- Rh5PdSe8 (F222), I atom occupying a Se lattice site (I_Se) (next to 1 Pd and 3 Rh), 1/16 substitution: OFR2 DOS near EF (about ±0.4 eV) 0.541 states/eV per atom
- Zr2Si (I4/mcm), Pd atom occupying a Si lattice site (Pd_Si), 1/8 substitution: DFT (LDA) DOS near EF (about ±0.4 eV) 0.766 states/eV per atom
- LaNi4Zn8 (C2/m): DFT-r2SCAN DOS near EF (about ±0.4 eV) 0.538 states/eV per atom
- Ti3MoRh2 (P-3m1), Ag atom occupying a Rh lattice site (Ag_Rh) (next to 8 Ti), 1/12 substitution: DFT-HSE06 DOS near EF (about ±0.4 eV) 0.372 states/eV per atom